Simulation summary

Formula & Space group & Case & Functional & Remark & Result \\
\hline
indium zinc oxide (amorphous, 1 In per 2 Zn) & - & O atom (bonded to 2 In and 2 Zn; 3.03 Å from the defect) at an O vacancy (charge 0; the missing O was bonded to 2 In and 2 Zn; nearest metals Zn at 1.7 Å, In at 1.8 Å, In at 2.1 Å, Zn at 2.9 Å and Zn at 3.5 Å) & DFT-r2SCAN & such values missed their lab check; a learned potential made the glass; it may ionize in a larger cell & ¹⁷O NMR quadrupolar coupling parameter C_Q 1.56 MHz; asymmetry η$_{Q}$ of the quadrupole coupling tensor 0.44 \\
chlorine substituting for oxygen in amorphous indium gallium zinc oxide (In:Ga:Zn = 1:1:2) & - & local environment of the original O: three Zn–O bonds (1.93, 2.01, 2.11 Å), one In–O bond (2.08 Å) & HISS & a learned potential made the glass; not checked against measurements; one site in one model; the ion has left its site, so it's more like an interstitial near a neutral vacancy & (+/-) transition level below the conduction band -0.02 eV \\
diamond-cubic Ge & Fd$\bar{3}$m & vacancy–O complex ($\mathrm{Va_{Ge}}$–$\mathrm{O_{i}}$), global-minimum configuration found for each charge state & DFT-r2SCAN & - & P$_{min}$ (q = -1, E$_{F}$ at VBM), lowest principal value of the elastic dipole tensor P$_{ij}$ (P > 0 for expansion) -12.2 eV; intermediate principal component of the defect elastic dipole in charge state -1, Fermi energy at the valence-band maximum, positive for a defect that expands the host -5.0 eV; highest principal component of the elastic dipole tensor, P$_{max}$ (charge state -1, Fermi level at the valence band maximum, positive for expansion of the host) 2.9 eV \\
gaseous SiCl3(OH) & - & name: trichloro(hydroxy)silane & r2SCAN-D4//ωB97X-D3(BJ) & not checked against measurements & ionisation energy (vertical) 11.08 eV; AIE 10.92 eV; AEA 0.62 eV; vertical detachment energy (VDE) of the anion 2.80 eV \\
tetragonal (P42/nmc) ZrO2 with Ge on 6.25% of the cation sites & - & clamped to the polar phase's (111) plane at +2% biaxial strain, in its own lowest orientation, one quasi-random Zr30Ge2O64 cell & r2SCAN+rVV10 & the tetragonal cell is distorted, and is tetragonal only on average & unit-cell volume per cation site 34.16 Å^3; σ$_{∥}$ (mean in-plane stress, tensile positive) 3.2 GPa \\
perovskite BaTiO3 with 1 Ti vacancy and 2 O vacancies in 8 formula units & - & lowest arrangement found, stress-free, space group Cm & r2SCAN+rVV10 & not checked against measurements & theoretical E$_{g}$ 2.41 eV \\
monoclinic (P21/c) Hf0.5Zr0.5O2 with Ba on 3.12% of the cation sites and compensating vacancies on 1.56% of the O sites & - & clamped to the polar phase's (111) plane at -1% biaxial strain, in its own lowest orientation, one quasi-random Zr16Hf15BaO63 cell & r2SCAN+rVV10 & the monoclinic phase is strongly distorted & mean Z* of Ba 2.88 e; mean Z* of Hf 5.21 e; mean Z* of Zr 5.28 e; mean Z* of O -2.63 e \\
amorphous 2:1:1 indium-gallium-zinc oxide & - & O atom (bonded to 3 In and 1 Zn; 3.24 Å from the defect) at an O vacancy holding one H (charge +1; as H on metal; the missing O was bonded to 3 In and 1 Zn; nearest metals In at 1.9 Å, In at 2.5 Å, Zn at 2.6 Å, In at 2.7 Å and In at 3.3 Å) & DFT-r2SCAN & not checked against measurements; a learned potential made the glass; includes a lasting rearrangement of the glass; without the cell's charged background, about 0.2 eV higher per unit of positive charge; with the core hole its sign may differ & initial-state ΔBE(O 1s) vs. the O mean in the defect-free film 0.01 eV; O 1s binding energy shift in the initial-state approximation, relative to the same atom without the defect -0.10 eV \\
gaseous FeF(CO)3 & - & name: tricarbonylfluoroiron & r2SCAN-D4//ωB97X-D3(BJ) & not checked against measurements & vertical detachment energy (VDE) of the anion 3.16 eV \\
gas-phase dissociation Co(allyl)(CO)2 → Co(CO)2 + allyl & - & - & r2SCAN-D4//ωB97X-D3(BJ) & not checked against measurements & BDE(0 K) 2.79 eV \\
SiClOC(CH3)(CHC(CH3)(O)) adsorbed on Co/Si-terminated CoSi2(110) & - & - & r2SCAN+rVV10//rev-vdW-DF2 & the same calculation in rev-vdW-DF2 missed its lab check & formation energy relative to CH$_{4}$(g), H$_{2}$O(g), SiH$_{4}$(g), HCl(g) and H$_{2}$(g) 2.41 eV \\
a free-standing (100) film of 6 cation layers cut from monoclinic (P21/c) Hf0.5Zr0.5O2 & - & Hf and Zr in alternate planes, in-plane lattice relaxed, with areas as cut, bare & r2SCAN+rVV10 & not checked against measurements & lower principal in-plane strain from the bulk's lattice (positive if tensile) -0.50 %; higher principal in-plane strain from the bulk's lattice (positive if tensile) 0.48 %; energy gained by relaxing the in-plane lattice 1.0 meV per cation \\